crystal & space group & method & resistivity at 300 K [μΩ cm] & experimental value \\
\hline
Ti$_4$GeSiN$_2$ & P$\bar{6}$m2 & r2SCAN meta-GGA & 17.6 & - \\
Y$_2$InH$_2$ & I4/mmm & DFT (PBEsol) & 22.2 & - \\
CaIrH$_3$ & Pm$\bar{3}$m & DFT (PBEsol) & 2.3 & - \\
ThPdIn & P$\bar{6}$2m & r2SCAN meta-GGA & 45.8 & - \\
TiCoAl5 & P4/mmm & DFT (PBEsol) & 12.1 & - \\
MgPt$_2$Be & P4/mmm & r2SCAN meta-GGA & 4.0 & - \\
YRhH & P4/mmm & r2SCAN meta-GGA & 9.3 & - \\
Li$_4$TiB$_4$ & P$\bar{3}$m1 & DFT (PBEsol) & 12.7 & - \\
CaAl2Si2 & P-3m1 & DFT (PBEsol) & 37.3 & - \\
β1-Ni$_3$Si & - & DFT (PBEsol) & 36.4 & resistivity = 93 μΩ cm (293 K) \\
Sc3CS2 & R-3m & DFT (PBEsol) & 26.3 & - \\
TaIn$_5$S$_2$ & P$\bar{6}$m2 & DFT (PBEsol) & 24.6 & - \\
SrNiPF & P4/nmm & DFT (PBEsol) & 52.1 & - \\
LaNiBN & P4/nmm & r2SCAN meta-GGA & 37.8 & - \\
BaPtSb & P-6m2 & r2SCAN meta-GGA & 43.5 & - \\
AcRu$_2$Ge$_2$ & I4/mmm & DFT (PBEsol) & 16.4 & - \\
BaNi$_2$Ge & Pmmn & DFT (PBEsol) & 22.2 & - \\
LaAu$_2$ & I4/mmm & DFT (PBEsol) & 18.7 & - \\
CaTaB$_4$ & P6/mmm & r2SCAN meta-GGA & 18.5 & - \\
LiNi$_2$Si & Fm$\bar{3}$m & DFT (PBEsol) & 6.0 & - \\
LiCa$_2$Pd$_2$ & Immm & DFT (PBEsol) & 6.4 & - \\
BaGa$_4$ & I4/mmm & DFT (PBEsol) & 19.2 & - \\
Li$_2$NiN & P$\bar{3}$m1 & DFT (PBEsol) & 4.1 & - \\
ScNi2Ga & Fm-3m & DFT (PBEsol) & 18.9 & - \\
Sc$_2$InH$_2$ & I4/mmm & DFT (PBEsol) & 20.6 & - \\
ThHS & P4/nmm & DFT (PBEsol) & 28.3 & - \\
Zr$_3$SiC$_2$ & P6$_3$/mmc & r2SCAN meta-GGA & 31.9 & - \\
LaCdIn & P6$_3$mc & DFT (PBEsol) & 37.5 & - \\
Zr$_3$HgN & Pm$\bar{3}$m & DFT (PBEsol) & 62.2 & - \\
Li$_3$Au & Fm$\bar{3}$m & DFT (PBEsol) & 23.1 & - \\
Sr2N & R-3m & DFT (PBEsol) & 9.3 & - \\
Li$_2$Pt$_3$ & R$\bar{3}$m & r2SCAN meta-GGA & 5.2 & - \\